compound; system; theory; remark; result
fluorinated silica glass (SiOF) at 7 at.% F (simulated as Si36F8O68); reaction Si-O + H2S → Si-SH + H-O of one molecule with one Si-O bond, at one 1.63 Å bond picked for a low transition state, with the attacked Si bonded to 4 O, and the leaving O to 2 Si at an angle of 132° to the bond, with the molecule beside it, before it reacts; r2SCAN+rVV10; the glass is a bond-switching model; "distance between the attacked Si and the leaving O 1.63 Å; interatomic distance from the attacked Si center to the S of the reacting molecule 3.71 Å; interatomic distance between the reacting molecule's S and the migrating H 1.34 Å; leaving O–transferred H separation 2.32 Å"
amorphous SiO_x network with stoichiometry x = 1.75 (represented by Si40O70); reaction Si-O + HCl → Si-Cl + H-O of one molecule with one Si-O bond, at one 1.64 Å bond picked for a low product, with the attacked Si bonded to 3 O and 1 Si, and the leaving O to 2 Si at an angle of 139° to the bond, at the transition state; r2SCAN+rVV10; the glass is a bond-switching model; "distance between the attacked Si and the leaving O 1.88 Å; interatomic distance from the attacked Si center to the Cl of the reacting molecule 2.66 Å; interatomic distance between the reacting molecule's Cl and the migrating H 1.68 Å; leaving O–transferred H separation 1.07 Å"